Computed values

- Ba4Sb2O(001) with a TiO2(112) [I41/amd] overlayer: r²SCAN+rVV10 interface separation energy 0.753 J m-2, shortest interatomic distance across the interface 2.67 Å, interfacial dipole energy 1.49 eV
- RbLaO2(0001) with a Ba2ZnAs2(110) overlayer: r²SCAN+rVV10 interface separation energy 0.767 J m-2, shortest interatomic distance across the interface 2.55 Å, interfacial dipole energy 2.60 eV
- ZnCr2O4(110) deposited on Ba2BiSbO6(11-20): r²SCAN+rVV10 with HSE06 band edges VBM of ZnCr2O4 relative to Ba2BiSbO6 -0.223 eV, CBM of ZnCr2O4 relative to Ba2BiSbO6 1.33 eV
- InP(110) with a CaIn2P2(10-10) overlayer: r²SCAN+rVV10 interface separation energy 0.818 J m-2, shortest interatomic distance across the interface 2.54 Å, interfacial dipole energy -1.03 eV
- LaAlO3(11−20) covered by Ir(001): r²SCAN+rVV10 (remark: this method failed a lab check: a work of adhesion's change between two substrates) work of interfacial separation per unit area 1.77 J m-2, work of adhesion (capped at twice the metal surface energy) 1.77 J m-2, wetting angle θ 120 deg
- pyrochlore lanthanum hafnium oxide(111) surface (Fd-3m): DFT (r2SCAN) γ_surf 1.20 J m-2
- BaAgSb(10-12) with a RbNdSe2(10-14) overlayer, fit 3: r²SCAN+rVV10 interface separation energy 0.670 J m-2, shortest interatomic distance across the interface 2.82 Å, interfacial dipole energy -0.841 eV
- TlZnZr6 (P4/mmm): DFT (r2SCAN) atomic volume 21.4 Å^3/atom
- 1L HfSe2 supported on Pt3Sn(111): r²SCAN+rVV10 with HSE06 band edges (remark: this method failed a lab check: a barrier's change between two contacts, against spectra) electron injection barrier 0.307 eV, hole injection barrier 0.829 eV
- AlInAs2(100) [zincblende (110)] with a TaSi2(0001) overlayer: r²SCAN+rVV10 shortest interatomic distance across the interface 2.39 Å, interfacial dipole energy -0.400 eV
- Ge(100) with a NaBiO3(0001) overlayer: r²SCAN+rVV10 interface separation energy 2.63 J m-2, shortest interatomic distance across the interface 1.76 Å, interfacial dipole energy -0.994 eV
- AlGeTi6 (P-6m2): DFT (r2SCAN) D_calc 4.95 g/cm³, energy relative to competing phases 34 meV atom⁻¹, cohesive energy 4.81 eV atom⁻¹, density of states at the Fermi level 0.61 per eV per atom